compound; symmetry; theory; remark; result; expt.
cubic CdSe(100)/cubic LiI(100) interface; -; r2SCAN+rVV10; -; "work of separation 0.506 J m-2; shortest interatomic distance across the interface 2.69 Å; interfacial dipole shift 0.228 eV"; -
chalcopyrite AgGaTe₂(101)/cubic HfO₂(111) interface; -; r2SCAN+rVV10; -; "work of separation 0.401 J m-2; shortest interatomic distance across the interface 1.84 Å; interfacial dipole shift 0.837 eV"; -
Bi(0001) bonded to YF₃(010) (β-YF3 structure); -; r2SCAN+rVV10; this method failed a lab check: a work of adhesion's change between two substrates; "work of separation 0.210 J m-2; work of adhesion (capped at twice the metal surface energy) 0.207 J m-2; contact angle θ 110 °"; -
cubic HfRu(100)/cubic BaNbO₃(100) interface; -; r2SCAN+rVV10; -; "work of separation 2.71 J m-2; shortest interatomic distance across the interface 2.20 Å; work function difference (HfRu minus BaNbO₃) 1.97 eV"; -
face-centered cubic Ag(111)/tetragonal SrMoO₄(101) interface, coincidence cell 3; -; r2SCAN+rVV10; this method failed a lab check: work of separation; work of separation 0.524 J m-2; -
BaZnAsF; P4/nmm; r2SCAN meta-GGA; -; net magnetization 0.00 μB per atom; -
bcc Na(100)/tetragonal Ta₂Ni(110) interface; -; r2SCAN+rVV10; -; "work of separation 1.62 J m-2; shortest interatomic distance across the interface 3.08 Å; work function difference (Na minus Ta₂Ni) -1.30 eV"; -
orthorhombic BiF₃(010)/cubic NaF(100) interface; -; r2SCAN+rVV10; -; "work of separation 0.347 J m-2; shortest interatomic distance across the interface 2.27 Å; interfacial dipole shift 1.30 eV"; -
Pm-3m FeRh(100) on P3121 Te(10-10); -; r2SCAN+rVV10 with HSE06 band edges; this method failed a lab check: a barrier's change between two metals on one substrate; "n-type Schottky barrier height 0.361 eV; p-type Schottky barrier height 0.0507 eV"; -
tetragonal MnPd(001)/tetragonal Ba₂Nb₅O₉(001) interface; -; r2SCAN+rVV10; -; "work of separation 2.08 J m-2; shortest interatomic distance across the interface 2.06 Å; work function difference (MnPd minus Ba₂Nb₅O₉) 1.17 eV"; -
LaOI on PtSe2; -; r2SCAN+rVV10 with HSE06 band edges; -; conduction-band offset (LaOI minus PtSe₂) 1.58 eV; -
AlB2-type YSi₂(11-20)/tetragonal Sr₄As₂O(001) interface; -; r2SCAN+rVV10; this method failed a lab check: work of separation; work of separation 0.708 J m-2; -
tetragonal Rb₂HgO₂(001)/cuprite Cu₂O(110) interface; -; r2SCAN+rVV10; -; "work of separation 0.992 J m-2; shortest interatomic distance across the interface 1.81 Å; interfacial dipole shift -4.61 eV"; -
F-43m ZnTe(110) on Ia-3 Y2O3(110); -; r2SCAN+rVV10 with HSE06 band edges; -; "valence-band offset (ZnTe minus Y₂O₃) 2.37 eV; conduction-band offset (ZnTe minus Y₂O₃) -1.27 eV"; -
Pb(111) bonded to LaAlO₃(11−20) (rhombohedral perovskite structure); -; r2SCAN+rVV10 with HSE06 band edges; -; n-type Schottky barrier height 1.49 eV; -
rhombohedral Ga₂O₃(01-12)/cubic ZrO₂(110) heterointerface; -; r2SCAN+rVV10 with HSE06 band edges; -; "valence-band offset (Ga₂O₃ minus ZrO₂) -0.656 eV; conduction-band offset (Ga₂O₃ minus ZrO₂) -1.02 eV"; "the interface of Ga2O3 with ZrO2: valence band offset 0.3 eV (ZrO2's edge is the higher, Ga2O3 is beta phase); the interface of ZrO2 with Ga2O3: conduction band offset 1.2 eV (ZrO2's edge is the higher, single crystal, ZrO2 by ALD, XPS Kraut method)"
cubic CdF₂(111)/trigonal TiS₂(0001) heterointerface, coincidence cell 2; -; r2SCAN+rVV10 with HSE06 band edges; -; "valence-band offset (CdF₂ minus TiS₂) -3.01 eV; conduction-band offset (CdF₂ minus TiS₂) 1.60 eV"; -
Imm2 Cu2SnTe3(010) on Fd-3m MgCu2(110); -; r2SCAN+rVV10; -; "work of separation 1.58 J m-2; shortest interatomic distance across the interface 2.39 Å; work function difference (Cu₂SnTe₃ minus MgCu₂) 0.290 eV"; -
hexagonal NbAu₂(10-10)/rhombohedral Ga₃PO₇(11-20) interface; -; r2SCAN+rVV10; -; "shortest interatomic distance across the interface 1.84 Å; interfacial dipole shift -0.911 eV"; -
P42/mmc PtS(001) on Pn-3m Ag2O(100); -; r2SCAN+rVV10 with HSE06 band edges; -; "valence-band offset (PtS minus Ag₂O) 0.221 eV; conduction-band offset (PtS minus Ag₂O) 0.757 eV"; -
Cd₀.₈₁₂₅Zn₀.₁₈₇₅Se/Hg₀.₄₃₇₅Cd₀.₁₂₅Mg₀.₄₃₇₅S₀.₇₅Se₀.₂₅ heterojunction, pseudomorphic on InP(001); -; HSE06 + SOC; -; "conduction-band offset (Hg0.4375Cd0.125Mg0.4375S0.75Se0.25 minus Cd0.8125Zn0.1875Se) -0.0636 eV; valence-band offset (Cd0.8125Zn0.1875Se minus Hg0.4375Cd0.125Mg0.4375S0.75Se0.25) 0.435 eV; calculated band gap Eg of Cd0.8125Zn0.1875Se 1.46 eV; calculated band gap Eg of Hg₀.₄₃₇₅Cd₀.₁₂₅Mg₀.₄₃₇₅S₀.₇₅Se₀.₂₅ 1.83 eV"; -
cubic NiAl(110) deposited on cubic SrTiO₃(110); -; r2SCAN+rVV10 with HSE06 band edges; this method failed a lab check: a barrier's change between two metals on one substrate; "n-type Schottky barrier height 0.141 eV; p-type Schottky barrier height 3.19 eV"; -
fcc Ni(100)/tetragonal Sr₃SiO₅(100) interface; -; r2SCAN+rVV10; this method failed a lab check: work of separation; work of separation 1.13 J m-2; -
thortveitite-type Lu₂Si₂O₇(010)/tetragonal GeO₂(100) heterointerface, coincidence cell 2; -; r2SCAN+rVV10 with HSE06 band edges; -; "valence-band offset (Lu₂Si₂O₇ minus GeO₂) 2.46 eV; conduction-band offset (Lu₂Si₂O₇ minus GeO₂) 5.44 eV"; -